Computed values

amorphous InGaZnO4 (cooled at 270 K/ps), Zn atom (bonded to 4 O; 3.45 Å from the defect) at an O vacancy (charge 0; the missing O was bonded to 1 In, 1 Ga and 1 Zn; nearest metals Ga at 1.6 Å, In at 2.4 Å, Zn at 2.5 Å, Zn at 2.8 Å and In at 3.0 Å) / r²SCAN (remark: such values missed their lab check; a learned potential made the glass; it may ionize in a larger cell; the sign means little, as η is near 1) / ⁶⁷Zn quadrupolar coupling constant C_Q: 26.3 MHz / EFG asymmetry parameter η: 0.99